Calculated properties

DFT-r2SCAN predicts that an O atom (bonded to 2 In and 1 Zn; 2.62 Å from the defect) at an O vacancy (charge +2; the missing O was bonded to 1 In and 2 Ga; nearest metals In at 2.1 Å, Ga at 2.6 Å, Ga at 2.6 Å, In at 3.3 Å and Zn at 3.4 Å) in low-density amorphous structure of InGaZnO4 at 5.53 grams per cubic centimetre (remark: not checked against measurements; a learned potential made the glass; without the cell's charged background, about 0.2 eV higher per unit of positive charge; with the core hole its sign may differ) has an O 1s XPS binding energy shift (initial-state approximation) referenced to the mean of all O sites in the defect-free film of 0.34 eV and an initial-state O 1s core-level binding energy shift relative to the same atom in the defect-free structure of 0.41 eV.